DFT results

Ca2CoRh2 [Immm]
functional: DFT (r2SCAN)
maximum local spin magnetic moment μ_spin within a sphere: 2.14 Bohr magnetons

PdSbO₄ [Pnc2]
functional: DFT (r2SCAN)
maximum local spin magnetic moment μ_spin within a sphere: 0.57 Bohr magnetons
energy by which the best altermagnetic configuration is favored over the best non-altermagnetic one: -61 meV per magnetic atom

W₆Mo₅Mn [P-1]
functional: DFT (r2SCAN)
maximum local spin magnetic moment μ_spin within a sphere: 3.27 Bohr magnetons

TiBr2F [Immm]
functional: r²SCAN+U+rVV10
maximum local spin magnetic moment μ_spin within a sphere: 0.67 Bohr magnetons

PbCrReO₆ [P312]
functional: r²SCAN+U
maximum local spin magnetic moment μ_spin within a sphere: 2.37 Bohr magnetons

Co₂ZnGe [P4/mmm]
functional: DFT (r2SCAN)
maximum local spin magnetic moment μ_spin within a sphere: 0.75 Bohr magnetons

K₂CaMnCl₆ [R-3]
functional: r²SCAN+U+rVV10
maximum local spin magnetic moment μ_spin within a sphere: 4.49 Bohr magnetons

Fr3TeF8 [I-42m]
functional: DFT (r2SCAN)
maximum local spin magnetic moment μ_spin within a sphere: 0.17 Bohr magnetons

SrCaCoN₂ [C2/m]
functional: DFT (r2SCAN)
maximum local spin magnetic moment μ_spin within a sphere: 1.63 Bohr magnetons

CoP₂O₇ [P-1]
functional: r²SCAN+U
maximum local spin magnetic moment μ_spin within a sphere: 0.94 Bohr magnetons

Y₆TcI₁₀ [P-1]
functional: r²SCAN+rVV10
maximum local spin magnetic moment μ_spin within a sphere: 0.24 Bohr magnetons

TlFeCl₄ [P2₁/m]
functional: r²SCAN+U+rVV10
maximum local spin magnetic moment μ_spin within a sphere: 3.89 Bohr magnetons

CsCr₃V₂Se₈ [C2/m]
functional: DFT (r2SCAN)
maximum local spin magnetic moment μ_spin within a sphere: 2.93 Bohr magnetons

Ba₃Al₂MoO₈ [P-3m1]
functional: r²SCAN+U
maximum local spin magnetic moment μ_spin within a sphere: 1.14 Bohr magnetons

LaTiGe [P4/nmm]
functional: DFT (r2SCAN)
maximum local spin magnetic moment μ_spin within a sphere: 0.89 Bohr magnetons

Zr3Co3Si [C2/m]
functional: DFT (r2SCAN)
maximum local spin magnetic moment μ_spin within a sphere: 1.35 Bohr magnetons

ZrMnIr₂ [P4/mmm]
functional: DFT (r2SCAN)
maximum local spin magnetic moment μ_spin within a sphere: 3.91 Bohr magnetons

Nb₂Cr₄Ge₃C₃ [C2/c]
functional: DFT (r2SCAN)
maximum local spin magnetic moment μ_spin within a sphere: 1.94 Bohr magnetons
mean spin-splitting energy over the uppermost 1 eV of the occupied bands: 0.021 eV
splitting between spin-up and spin-down bands averaged over the bottom 1 eV of empty states: 0.025 eV
maximum current spin polarization: 10 %

Na₃Sc₃UTe₈ [R-3m]
functional: r²SCAN+rVV10
maximum local spin magnetic moment μ_spin within a sphere: 2.15 Bohr magnetons

BaAg₂ZnF₈ [P-1]
functional: DFT (r2SCAN)
maximum local spin magnetic moment μ_spin within a sphere: 0.55 Bohr magnetons

Gd₆PoO₁₂ [R-3]
functional: DFT (r2SCAN)
maximum local spin magnetic moment μ_spin within a sphere: 6.84 Bohr magnetons

EuLu₂Se₄ [Pnma]
functional: r²SCAN+rVV10
maximum local spin magnetic moment μ_spin within a sphere: 6.87 Bohr magnetons
energy by which the best altermagnetic configuration is favored over the best non-altermagnetic one: -0.4 meV per magnetic atom

TiTaMoCo [F-43m]
functional: DFT (r2SCAN)
maximum local spin magnetic moment μ_spin within a sphere: 1.14 Bohr magnetons

Al₂CrS₄ [Imma]
functional: DFT (r2SCAN)
maximum local spin magnetic moment μ_spin within a sphere: 3.30 Bohr magnetons
mean spin-splitting energy over the uppermost 1 eV of the occupied bands: 0.032 eV
splitting between spin-up and spin-down bands averaged over the bottom 1 eV of empty states: 0.036 eV
maximum current spin polarization: 11 %
energy by which the best altermagnetic configuration is favored over the best non-altermagnetic one: 21 meV per magnetic atom